First-principles data

| Formula | System | Functional | Remark | Contribution of the assigned motion to the band [%] |
|---|---|---|---|---|
| amorphous HfO₂ surface with 6.7 OH groups per nm² | band of the antisymmetric Hf-O stretch of OH bonded to two Hf (mixed with the Hf-O stretch of O bonded to two Hf; the lower in wavenumber of 2 such; 2 modes per cell) at the reacting site after the step O-HfCl3* + H2O → O-HfCl2(OH)* + HCl (earlier: HfCl4 binds at O-H and loses Cl as HCl), 1.2 nm² cell | r2SCAN+rVV10 | one small patch, and a learned potential made the glass; the product may have lower forms; less sure, as it couples to atoms that were held | 55 |
| clean (110) surface of molybdenum | band of the symmetric stretch of H bonded to Mo and Si (mixed with the antisymmetric stretch of H bonded to Mo and Si; 2 modes per cell) at the reacting site before the step SiH2Cl* → SiH2* + Cl* (earlier: SiH2Cl2 dissociates at its bond to Cl), 1.1 nm² cell | r2SCAN+rVV10 | - | 71 |
| otherwise H-passivated (110) surface of Si | band of the symmetric Si-Cl stretch of Cl bonded to Si (mixed with the Si-Si stretch of SiH bonded to two Cl and Si; one mode per cell) at the reacting site after the step SiH2Cl2(g) → SiHCl2* + H* (at two bonded surface atoms (bare Si and bare Si)), 1.3 nm² cell | r2SCAN+rVV10 | the product may have lower forms | 74 |
| amorphous SiO₂ surface with 4.1 OH groups per nm² | band of the symmetric Si-Cl stretch of Cl bonded to Si (one mode per cell) at the reacting site before the step O-H* + O-SiCl3* → (O)2SiCl2* + HCl (earlier: SiCl4 binds at O-H and loses Cl as HCl), 1.5 nm² cell | r2SCAN+rVV10 | one small patch, and a learned potential made the glass; less sure, as it couples to atoms that were held | 80 |
| surface-hydroxylated α-Al₂O₃(0001) with bridge-bonded OH at an areal density of 15.3 nm⁻² | band of the skeletal bend at C bonded to O and Ru (mixed with the skeletal bend at C bonded to three C and Ru; skeletal bend at Ru bonded to six C and O; the 3rd highest in wavenumber of 3 such; one mode per cell) at the reacting site after the step Ru(dmbd)(CO)3 → Ru(dmbd)(CO)2* + CO (dmbd = 2,3-dimethylbutadiene), 1.4 nm² cell | r2SCAN+rVV10 | the product may have lower forms; less sure, as it couples to atoms that were held | 22 |
| Ru(0001), with a quarter layer of O in hcp hollows (2×2) | band of the rock of CH3 bonded to C (mixed with the C-C stretch of CH bonded to two C and Pt; the lower in wavenumber of 2 such; one mode per cell) at the reacting site after the step Pt(MeCp)Me3 → Pt(MeCp)Me2* + Me*, 1.0 nm² cell | r2SCAN+rVV10 | the product may have lower forms | 50 |
| clean Si₀.₂₅Ge₀.₇₅(001)-2×1 | band of the symmetric Si-Cl stretch of Cl bonded to Si (mixed with the Si-Si stretch of SiH bonded to two Cl and Si; one mode per cell) at the reacting site after the step SiH2Cl2(g) → SiHCl2* + H* (at the two atoms of one dimer (bare Si and bare Si)), 2.5 nm² cell | r2SCAN+rVV10 | the product may have lower forms | 59 |
| amorphous InGaZnO₄ surface with 6.9 OH groups per nm² | band of the skeletal bend at Al bonded to C and three O (mixed with the Ga-O stretch of O bonded to Al, Ga and Zn; the higher in wavenumber of 2 such; one mode per cell) at the reacting site before the step O-AlMe(OiPr)* + H2O → O-Al(OH)(OiPr)* + CH4 (earlier: AlMe2(OiPr) monomer binds at O-H and loses Me as CH4), 1.2 nm² cell | r2SCAN+rVV10 | one small patch, and a learned potential made the glass; less sure, as it couples to atoms that were held | 21 |
| bare (101̄0) facet of GaN | band of the rock of CH3 bonded to Si (the highest in wavenumber of 3 such; 3 modes per cell) at the reacting site after the step SiMe3(NMe2) → SiMe3* + NMe2*, 1.0 nm² cell | r2SCAN+rVV10 | the product may have lower forms | 75 |
| β-Si₃N₄(0001) functionalized with NH₂ at 6.0/nm² and NH at 6.0/nm² | band of the scissor of NH2 bonded to Hf (mixed with the scissor of NH2 bonded to Si; one mode per cell) at the reacting site before the step N-Hf(NH2)(NMe2)2* + NH3 → N-Hf(NH2)2(NMe2)* + HNMe2 (earlier: Hf(NMe2)4 binds at N-H and loses NMe2 as HNMe2, then NH3 replaces the grafted group's NMe2 with NH2, releasing HNMe2), 1.5 nm² cell | r2SCAN+rVV10 | - | 50 |
| clean (111) surface of aluminum | band of the antisymmetric deformation of CH3 bonded to Si (mixed with the antisymmetric deformation of CH3 bonded to Al; 4 modes per cell) at the reacting site after the step SiMe3* → SiMe2* + Me* (earlier: SiMe3(NMe2) dissociates at its bond to NMe2), 1.1 nm² cell | r2SCAN+rVV10 | the product may have lower forms | 71 |
| pristine (010) face of beta-Ga₂O₃ | band of the skeletal bend at Si bonded to three C and O (mixed with the antisymmetric Ga-O stretch of O bonded to two Ga and Si; skeletal bend at N bonded to two C and two Ga; one mode per cell) at the reacting site after the step SiMe3(NMe2) → SiMe3* + NMe2*, 1.4 nm² cell | r2SCAN+rVV10 | the product may have lower forms | 23 |
| clean (110) surface of tungsten | band of the bend of CH bonded to two C and Ru (mixed with the C-C stretch of CH bonded to two C and Ru; the 4th highest in wavenumber of 6 such; 2 modes per cell) at the reacting site after the step RuCp2 → Ru(C5H5)* + C5H5*, 1.1 nm² cell | r2SCAN+rVV10 | the product may have lower forms | 56 |